Calculated properties

According to RPBE, Li₂PtAl₂(0001) surface [R-3m] has a RPBE ΔE_ads(*O) of -1.33 eV.
According to RPBE, Sc₃Te₄(100) surface [I-43m] has a RPBE ΔE_ads(*O) of -1.73 eV, an adsorption energy of CO calculated with the RPBE functional of -0.53 eV and a ΔE(*O) − ΔE(*CO) (GGA-RPBE) of -1.20 eV.
At the RPBE level, the (001) surface of Ta3Au4 [I4/mmm] shows a RPBE ΔE_ads(*O) of 1.78 eV.
At the RPBE level, Mo₅SiB₂(001) surface [I4/mcm] shows a RPBE ΔE_ads(*O) of -1.52 eV.
At the RPBE level, ThPt₃(0001) surface [P6₃/mmc] shows a RPBE ΔE_ads(*O) of 0.57 eV, an adsorption energy of CO calculated with the RPBE functional of -0.86 eV and a ΔE(*O) − ΔE(*CO) (GGA-RPBE) of 1.42 eV.
According to RPBE, Fe₅Rh₂Pd₃(001) surface [C2/m] (slab: large) has a RPBE ΔE_ads(*O) of 0.50 eV.
At the RPBE level, TmNb₃MoS₈(001) surface [Cmcm] shows a RPBE ΔE_ads(*O) of 0.07 eV, an adsorption energy of CO calculated with the RPBE functional of -0.68 eV and a ΔE(*O) − ΔE(*CO) (GGA-RPBE) of 0.75 eV.
According to RPBE, the (001) surface of KY2Bi20Cu12O24Se10 [P4mm] has a RPBE ΔE_ads(*O) of 0.56 eV, an adsorption energy of CO calculated with the RPBE functional of -0.80 eV and a ΔE(*O) − ΔE(*CO) (GGA-RPBE) of 1.36 eV.
At the RPBE level, La₄Ni₃Au(001) surface [Pmm2] shows a RPBE ΔE_ads(*O) of -1.91 eV, a RPBE ΔE_ads(*C) of 2.12 eV and a carbon adsorption energy minus oxygen adsorption energy calculated with the RPBE functional of 4.03 eV.
According to RPBE, Y₂Ge₅(112) surface [Pmmn] (slab: large) has a RPBE ΔE_ads(*O) of -0.96 eV.
At the RPBE level, the (0001) surface of 1T-TaSe2 [P-3m1] (slab: large) shows a RPBE ΔE_ads(*O) of 3.04 eV, an adsorption energy of OOH calculated with the RPBE functional of 4.94 eV and a ΔE(*O) − ΔE(*OOH) (GGA-RPBE) of -1.90 eV.
At the RPBE level, NiPd(0001) surface [R-3m] (slab: large) shows a RPBE ΔE_ads(*O) of 1.95 eV.
According to RPBE, NbGaSi [Cmcm] (slab: large) (remark: −0.94 eV and −0.93 eV on other faces) has a RPBE ΔE_ads(*O) of -0.15 eV.
At the RPBE level, MgPd₄ [P2₁3] (remark: +0.70 eV on another face) shows a RPBE ΔE_ads(*O) of 0.96 eV.
According to RPBE, Mg₂Cr₈Ir₄Pd₉Ag(001) surface [P4/mmm] has a RPBE ΔE_ads(*O) of 0.29 eV, an adsorption energy of CO calculated with the RPBE functional of -0.69 eV and a ΔE(*O) − ΔE(*CO) (GGA-RPBE) of 0.98 eV.
According to RPBE, the (01-12) surface of Pd20Sb7 [R-3] has a RPBE ΔE_ads(*O) of 1.67 eV, an adsorption energy of OOH calculated with the RPBE functional of 3.87 eV and a ΔE(*O) − ΔE(*OOH) (GGA-RPBE) of -2.20 eV.